* Hg2Cd4S3Se3 [P3m1, trigonal], (0001)-plane biaxial strain: +0.8%: PET-MAD-S 1.6 (machine-learned potential) mean atomic volume 27.6 A^3/atom
* Sc3InN4 [C2/c, monoclinic], (001)-plane biaxial strain: +3%: r²SCAN directional harmonic mean hole mass ⟨1/m_h*⟩⁻¹ 0.516 m_e, avg. in-plane stress (+ = tension) 12.68 GPa
* Rb4F3Br [Pmmm, orthorhombic], lattice fixed to that of Cs4F3Br: HSE06 effective mass of electrons 0.50 m_e
* Rh [R-3m, rhombohedral], under an applied pressure of 6 GPa: TASK DOS within ~0.2 eV of E_F 1.403 states/eV per atom, average band velocity magnitude at E_F 4.366 10⁵ m/s
* Cd3Zn5S6Te2 [P3m1, trigonal]: GGA-PBEsol G_VRH 23.30 GPa, Young's modulus (Voigt–Reuss–Hill average) 62.11 GPa, elastic tensor component C11 93.67 GPa, elastic tensor component C12 47.10 GPa, elastic tensor component C13 40.77 GPa
* SrAuSeF [P4/nmm]: PET-MAD-S 1.6 (machine-learned potential) (remark: without LO-TO splitting) maximum zone-center phonon frequency (no LO-TO splitting) 281 1/cm
* baddeleyite (ZrO2), +3% shear, axes [010] and [100]: GGA-PBEsol (remark: doubtful) directional harmonic mean hole mass ⟨1/m_h*⟩⁻¹ 2.781 m_e
* Mo2As3 [C2/m, monoclinic], uniaxially strained by +2% along [001]: r2SCAN+rVV10 DOS within ~0.2 eV of E_F 0.360 states/eV per atom, E_strain 3.159 meV/atom, uniaxial stress (tension positive) 3.075 GPa